{"formula": "aqueous conversion of [TeO(C2H4NO2)(OH)4]⁻ (octahedral, singlet, ligand bound by 1 amine N) to [TeO2(C2H4NO2)(OH)2]⁻ (octahedral, singlet, ligand bound by 1 amine N and 1 carboxyl O)", "case": "balanced by liquid water; ligand, in any protonation state: glycinate", "xc": "LC-ωPBE-D3(BJ)/SMD//B3LYP-D4 with no outer waters", "remark": "not checked against measurements", "standard Gibbs free energy change at 25 °C [kJ mol⁻¹]": 7.8}
{"formula": "aqueous conversion of [Sr(NO3)(H2O)8]⁺ (capped square antiprismatic, singlet, ligand bound by 1 O) to [Sr(NO3)(H2O)7]⁺ (tricapped trigonal prismatic, singlet, ligand bound by 2 O)", "case": "balanced by liquid water; ligand, in any protonation state: nitrate", "xc": "PBE0-D3(BJ)/SMD//B3LYP-D4 with no outer waters", "remark": "not checked against measurements", "standard Gibbs free energy change at 25 °C [kJ mol⁻¹]": -14.8}
{"formula": "aqueous conversion of [TiO(NH3)(H2O)4]²⁺ (octahedral, singlet) to [Ti(NH3)(OH)2(H2O)3]²⁺ (octahedral, singlet)", "case": "water in the balanced reaction taken as liquid", "xc": "PBE0-D3(BJ)/SMD//B3LYP-D4 with no outer waters", "remark": "not checked against measurements", "standard Gibbs free energy change at 25 °C [kJ mol⁻¹]": 6.0}
{"formula": "aqueous conversion of [Ni(C4H13N3)(H2O)3]²⁺ (octahedral, triplet, ligand bound by 3 amine N) to [Ni(C4H13N3)(H2O)2]²⁺ (square pyramidal, triplet, ligand bound by 3 amine N)", "case": "balanced by liquid water; ligand, in any protonation state: diethylenetriamine", "xc": "ωB97M-V/SMD//B3LYP-D4 with no outer waters", "remark": "not checked against measurements", "standard Gibbs free energy change at 25 °C [kJ mol⁻¹]": 17.3}
{"formula": "aqueous conversion of [Cu(C5H7NO4)(H2O)3] (square pyramidal, doublet, ligand bound by 1 amine N and 1 carboxyl O) to [Cu(C5H7NO4)(H2O)] (square planar, doublet, ligand bound by 1 amine N and 2 carboxyl O)", "case": "balanced by liquid water; ligand, in any protonation state: L-glutamate", "xc": "r2SCAN-D4/SMD//B3LYP-D4 with no outer waters", "remark": "not checked against measurements", "standard Gibbs free energy change at 25 °C [kJ mol⁻¹]": 7.5}
{"formula": "aqueous conversion of [Cu(C2H3O3)(H2O)4]⁺ (octahedral, doublet, ligand bound by 1 alcohol OH and 1 carboxyl O, protonated at coordinated alcohol O) to [Cu(C2H3O3)(H2O)5]⁺ (octahedral, doublet, ligand bound by 1 carboxyl O, protonated at alcohol O)", "case": "balanced by liquid water; ligand, in any protonation state: glycolate", "xc": "ωB97M-V/SMD//B3LYP-D4 with 12 explicit outer waters and a learned potential's vibrations", "remark": "not checked against measurements; unsure by about 10 kJ/mol", "standard Gibbs free energy change at 25 °C [kJ mol⁻¹]": 24.0}
{"formula": "aqueous conversion of [Fe(C6H4NO2)(H2O)4]²⁺ (octahedral, sextet, ligand bound by 1 carboxyl O and 1 ring N) to [Fe(C6H5NO2)(OH)(H2O)4]²⁺ (octahedral, sextet, ligand bound by 1 carboxyl O, protonated at ring N)", "case": "balanced by liquid water; ligand, in any protonation state: picolinate", "xc": "ωB97M-V/SMD//B3LYP-D4 with 12 explicit outer waters and a learned potential's vibrations", "remark": "not checked against measurements; unsure by about 10 kJ/mol", "standard Gibbs free energy change at 25 °C [kJ mol⁻¹]": 17.0}
{"formula": "aqueous conversion of [Fe(NH3)2(H2O)4]²⁺ (octahedral, quintet) to [Fe(NH3)2(H2O)3]²⁺ (trigonal bipyramidal, quintet)", "case": "water in the balanced reaction taken as liquid", "xc": "ωB97M-V/SMD//B3LYP-D4 with no outer waters", "remark": "not checked against measurements", "standard Gibbs free energy change at 25 °C [kJ mol⁻¹]": 8.9}
{"formula": "aqueous conversion of [Si(C6H6O7)(OH)3]⁻ (trigonal bipyramidal, singlet, ligand bound by 1 alcohol O and 1 carboxyl O, protonated at carboxyl O ×2) to [Si(C6H5O7)(OH)2]⁻ (tetrahedral, singlet, ligand bound by 1 alcohol O and 1 carboxyl O, protonated at carboxyl O)", "case": "balanced by liquid water; ligand, in any protonation state: citrate", "xc": "PBE0-D3(BJ)/SMD//B3LYP-D4 with no outer waters", "remark": "not checked against measurements", "standard Gibbs free energy change at 25 °C [kJ mol⁻¹]": -0.8}
{"formula": "the aqueous conversion of [Cu(C2O4)(OH)]²⁻ (linear, singlet, ligand bound by 1 carboxyl O) to [Cu(C2O4)(OH)]²⁻ (T-shaped, singlet, ligand bound by 2 carboxyl O)", "case": "ligand, in any protonation state: oxalate", "xc": "r2SCAN-D4/SMD//B3LYP-D4 with no outer waters", "remark": "not checked against measurements", "standard Gibbs free energy change at 25 °C [kJ mol⁻¹]": 2.6}
{"formula": "aqueous conversion of [In(C3H7NO2)(OH)(H2O)4]²⁺ (octahedral, singlet, ligand bound by 1 carboxyl O, protonated at amine N) to [In(C3H7NO2)(OH)(H2O)3]²⁺ (octahedral, singlet, ligand bound by 2 carboxyl O, protonated at amine N)", "case": "balanced by liquid water; ligand, in any protonation state: β-alaninate", "xc": "r2SCAN-D4/SMD//B3LYP-D4 with no outer waters", "remark": "not checked against measurements", "standard Gibbs free energy change at 25 °C [kJ mol⁻¹]": 5.9}
{"formula": "aqueous conversion of [Zn(SO3)(H2O)5] (octahedral, singlet, ligand bound by 1 O) to [Zn(SO3)(H2O)3] (square pyramidal, singlet, ligand bound by 2 O)", "case": "balanced by liquid water; ligand, in any protonation state: sulfite", "xc": "ωB97M-V/SMD//B3LYP-D4 with no outer waters", "remark": "not checked against measurements", "standard Gibbs free energy change at 25 °C [kJ mol⁻¹]": 4.2}
{"formula": "aqueous conversion of [CoF2(H2O)4] (octahedral, quartet) to [CoF2(H2O)2] (tetrahedral, quartet)", "case": "water in the balanced reaction taken as liquid", "xc": "r2SCAN-D4/SMD//B3LYP-D4 with no outer waters", "remark": "not checked against measurements", "standard Gibbs free energy change at 25 °C [kJ mol⁻¹]": 6.3}
{"formula": "aqueous conversion of [TiO(OH)3]⁻ (tetrahedral, singlet) to [Ti(OH)5]⁻ (trigonal bipyramidal, singlet)", "case": "water in the balanced reaction taken as liquid", "xc": "ωB97M-V/SMD//B3LYP-D4 with no outer waters", "remark": "not checked against measurements", "standard Gibbs free energy change at 25 °C [kJ mol⁻¹]": 22.7}
{"formula": "aqueous conversion of [SiO(C3H4O3)(OH)2]²⁻ (tetrahedral, singlet, ligand bound by 1 alcohol O) to [Si(C3H4O3)(OH)4]²⁻ (trigonal bipyramidal, singlet, ligand bound by 1 alcohol O)", "case": "balanced by liquid water; ligand, in any protonation state: L-lactate", "xc": "PBE0-D3(BJ)/SMD//B3LYP-D4 with no outer waters", "remark": "not checked against measurements", "standard Gibbs free energy change at 25 °C [kJ mol⁻¹]": 17.1}
{"formula": "aqueous conversion of [TaO(C2H4NO2)(OH)2(H2O)] (distorted octahedral, singlet, ligand bound by 1 amine N and 1 carboxyl O) to [Ta(C2H5NO2)(OH)5] (octahedral, singlet, ligand bound by 1 carboxyl O, protonated at amine N)", "case": "balanced by liquid water; ligand, in any protonation state: glycinate", "xc": "PBE0-D3(BJ)/SMD//B3LYP-D4 with no outer waters", "remark": "not checked against measurements", "standard Gibbs free energy change at 25 °C [kJ mol⁻¹]": 12.9}
{"formula": "aqueous conversion of [ScF(H2O)5]²⁺ (octahedral, singlet) to [ScF(H2O)7]²⁺ (dodecahedral, singlet)", "case": "water in the balanced reaction taken as liquid", "xc": "r2SCAN-D4/SMD//B3LYP-D4 with no outer waters", "remark": "not checked against measurements", "standard Gibbs free energy change at 25 °C [kJ mol⁻¹]": 22.6}
{"formula": "aqueous conversion of [CeCl2(H2O)6]²⁺ (square antiprismatic, singlet) to [CeCl2(H2O)7]²⁺ (tricapped trigonal prismatic, singlet)", "case": "water in the balanced reaction taken as liquid", "xc": "LC-ωPBE-D3(BJ)/SMD//B3LYP-D4 with no outer waters", "remark": "not checked against measurements", "standard Gibbs free energy change at 25 °C [kJ mol⁻¹]": 15.8}
{"formula": "aqueous conversion of [Hf(SO4)2(H2O)4] (dodecahedral, singlet, ligand bound by 4 sulfuryl O) to [Hf(SO4)2(H2O)6] (square antiprismatic, singlet, ligand bound by 2 sulfuryl O)", "case": "balanced by liquid water; ligand, in any protonation state: sulfate", "xc": "PBE0-D3(BJ)/SMD//B3LYP-D4 with no outer waters", "remark": "not checked against measurements", "standard Gibbs free energy change at 25 °C [kJ mol⁻¹]": 19.6}
{"formula": "aqueous conversion of [VO2Cl(H2O)3] (distorted octahedral, singlet) to [VOCl(OH)2] (tetrahedral, singlet)", "case": "water in the balanced reaction taken as liquid", "xc": "ωB97M-V/SMD//B3LYP-D4 with no outer waters", "remark": "not checked against measurements", "standard Gibbs free energy change at 25 °C [kJ mol⁻¹]": -21.8}
{"formula": "aqueous conversion of [MoO3(H2SiO4)]²⁻ (tetrahedral, singlet, ligand bound by 1 O, protonated at O ×2) to [MoO3(H3SiO4)(OH)]²⁻ (trigonal bipyramidal, singlet, ligand bound by 1 O, protonated at O ×3)", "case": "balanced by liquid water; ligand, in any protonation state: silicate", "xc": "ωB97M-V/SMD//B3LYP-D4 with 12 explicit outer waters and a learned potential's vibrations", "remark": "not checked against measurements; unsure by about 10 kJ/mol", "standard Gibbs free energy change at 25 °C [kJ mol⁻¹]": 22.0}
{"formula": "aqueous conversion of [WO2F2(H2O)2] (distorted octahedral, singlet) to [WOF2(OH)2(H2O)] (octahedral, singlet)", "case": "water in the balanced reaction taken as liquid", "xc": "PBE0-D3(BJ)/SMD//B3LYP-D4 with no outer waters", "remark": "not checked against measurements", "standard Gibbs free energy change at 25 °C [kJ mol⁻¹]": 3.3}
{"formula": "the aqueous conversion of [Cu(C4H13N3)(H2O)]⁺ (tetrahedral, singlet, ligand bound by 3 amine N) to [Cu(C4H13N3)]⁺ (T-shaped, singlet, ligand bound by 3 amine N)", "case": "balanced by liquid water; ligand, in any protonation state: diethylenetriamine", "xc": "ωB97M-V/SMD//B3LYP-D4 with 12 explicit outer waters and a learned potential's vibrations", "remark": "not checked against measurements; unsure by about 10 kJ/mol", "standard Gibbs free energy change at 25 °C [kJ mol⁻¹]": 19.0}
{"formula": "aqueous conversion of [Fe(C2H3O2)2(H2O)4]⁺ (octahedral, sextet, ligand bound by 2 carboxyl O) to [Fe(C2H3O2)2(H2O)3]⁺ (pentagonal bipyramidal, sextet, ligand bound by 4 carboxyl O)", "case": "balanced by liquid water; ligand, in any protonation state: acetate", "xc": "r2SCAN-D4/SMD//B3LYP-D4 with no outer waters", "remark": "not checked against measurements", "standard Gibbs free energy change at 25 °C [kJ mol⁻¹]": -3.2}
{"formula": "aqueous conversion of [Cu(H2NSO3)(H2O)3] (roughly tetrahedral, singlet, ligand bound by 1 amide N) to [Cu(H2NSO3)(H2O)2] (T-shaped, singlet, ligand bound by 1 amide N)", "case": "balanced by liquid water; ligand, in any protonation state: sulfamate", "xc": "ωB97M-V/SMD//B3LYP-D4 with no outer waters", "remark": "not checked against measurements", "standard Gibbs free energy change at 25 °C [kJ mol⁻¹]": -5.1}
{"formula": "aqueous conversion of [In(H2P2O7)(H2O)5]⁺ (octahedral, singlet, ligand bound by 1 phosphoryl O, protonated at phosphoryl O ×2) to [In(H2P2O7)(H2O)4]⁺ (octahedral, singlet, ligand bound by 2 phosphoryl O, protonated at phosphoryl O ×2)", "case": "balanced by liquid water; ligand, in any protonation state: pyrophosphate", "xc": "ωB97M-V/SMD//B3LYP-D4 with no outer waters", "remark": "not checked against measurements", "standard Gibbs free energy change at 25 °C [kJ mol⁻¹]": -10.9}
{"formula": "aqueous conversion of [MoO(OH)5]²⁻ (distorted octahedral, doublet) to [MoO2(OH)3]²⁻ (trigonal bipyramidal, doublet)", "case": "water in the balanced reaction taken as liquid", "xc": "ωB97M-V/SMD//B3LYP-D4 with no outer waters", "remark": "not checked against measurements", "standard Gibbs free energy change at 25 °C [kJ mol⁻¹]": -10.0}
{"formula": "the aqueous conversion of [Ce(SO4)(H2O)7]⁺ (dodecahedral, doublet, ligand bound by 1 sulfuryl O) to [Ce(SO4)(H2O)8]⁺ (capped square antiprismatic, doublet, ligand bound by 1 sulfuryl O)", "case": "balanced by liquid water; ligand, in any protonation state: sulfate", "xc": "ωB97M-V/SMD//B3LYP-D4 with 12 explicit outer waters and a learned potential's vibrations", "remark": "not checked against measurements; unsure by about 10 kJ/mol", "standard Gibbs free energy change at 25 °C [kJ mol⁻¹]": 3.0}
{"formula": "aqueous conversion of [Sc(HO2)2(H2O)4]⁺ (distorted dodecahedral, singlet, ligand bound by 2 O and 2 OH, protonated at coordinated O ×2) to [Sc(HO2)2(H2O)3]⁺ (pentagonal bipyramidal, singlet, ligand bound by 2 O and 2 OH, protonated at coordinated O ×2)", "case": "balanced by liquid water; ligand, in any protonation state: peroxide", "xc": "PBE0-D3(BJ)/SMD//B3LYP-D4 with no outer waters", "remark": "not checked against measurements", "standard Gibbs free energy change at 25 °C [kJ mol⁻¹]": 1.1}
{"formula": "the aqueous conversion of [V(NH3)(H2O)5]³⁺ (octahedral, triplet) to [V(NH3)(H2O)6]³⁺ (capped octahedral, triplet)", "case": "balanced by liquid water", "xc": "LC-ωPBE-D3(BJ)/SMD//B3LYP-D4 with no outer waters", "remark": "not checked against measurements", "standard Gibbs free energy change at 25 °C [kJ mol⁻¹]": 40.9}
{"formula": "aqueous conversion of [Sn(OH)2(H2O)] (trigonal pyramidal, singlet) to [Sn(OH)2(H2O)2] (seesaw, singlet)", "case": "water in the balanced reaction taken as liquid", "xc": "ωB97M-V/SMD//B3LYP-D4 with 12 explicit outer waters and a learned potential's vibrations", "remark": "not checked against measurements; unsure by about 10 kJ/mol", "standard Gibbs free energy change at 25 °C [kJ mol⁻¹]": 5.0}
{"formula": "the aqueous conversion of [Cd(HO2)(H2O)5]⁺ (octahedral, singlet, ligand bound by 1 O, protonated at O) to [Cd(HO2)(H2O)4]⁺ (trigonal bipyramidal, singlet, ligand bound by 1 O, protonated at O)", "case": "balanced by liquid water; ligand, in any protonation state: peroxide", "xc": "ωB97M-V/SMD//B3LYP-D4 with no outer waters", "remark": "not checked against measurements; a structure keeps a stray imaginary mode", "standard Gibbs free energy change at 25 °C [kJ mol⁻¹]": 6.3}